DFT results

## fluoro-tremolite Mg<sub>5</sub>Ca<sub>2</sub>Si<sub>8</sub>O<sub>22</sub>F<sub>2</sub>, (1 0 0) facet, terminated by 2 O over 5 O, 4 Si and 4 O
r²SCAN results
filled surface states above valence top: 1.66 eV
empty surface states below conduction bottom: 0.18 eV
tensile surface stress averaged over directions: -0.4 N/m

## ZnPt(CN)<sub>4</sub> (zinc platinocyanide) [No. 132], (1 1 1) facet, terminated by a half-occupied layer of Pt over ZnCN
r²SCAN results
filled surface states above valence top: 2.53 eV
empty surface states below conduction bottom: 1.78 eV
tensile surface stress averaged over directions: -0.4 N/m

## BaSb<sub>2</sub>F<sub>12</sub> (barium hexafluoroantimonate) [No. 2], (1 -1 1) facet, terminated by F over F and F
r²SCAN+rVV10 results
filled surface states above valence top: 0.17 eV
tensile surface stress averaged over directions: 0.1 N/m

## TiAl<sub>2</sub>Ca<sub>3</sub>O<sub>8</sub> [No. 4], (1 0 -1) facet, terminated by CaAl over O
r²SCAN results
filled surface states above valence top: 0.52 eV
empty surface states below conduction bottom: 0.11 eV
tensile surface stress averaged over directions: -1.8 N/m

## SnGeO<sub>4</sub> [No. 65], (0 1 0) facet, terminated by O over SnGeO<sub>2</sub>
r²SCAN results
filled surface states above valence top: 0.41 eV
tensile surface stress averaged over directions: 1.3 N/m

## spinel Rh<sub>2</sub>CdO<sub>4</sub>, (1 0 0) facet, terminated by a half-occupied layer of Cd over 2 O
r²SCAN results
filled surface states above valence top: 0.43 eV
empty surface states below conduction bottom: 0.36 eV
tensile surface stress averaged over directions: -0.5 N/m

## InYBa<sub>2</sub>Se<sub>5</sub> [No. 36], (1 0 0) facet, terminated by InYBa2Se5 over InYBa2Se5
r²SCAN+rVV10 results
filled surface states above valence top: 0.24 eV
tensile surface stress averaged over directions: 0.0 N/m

## two-layer pseudowollastonite (CaSiO3) [C2/c], (10-1) surface, ending in O over Ca
r²SCAN results
filled surface states above valence top: 0.66 eV
tensile surface stress averaged over directions: 0.0 N/m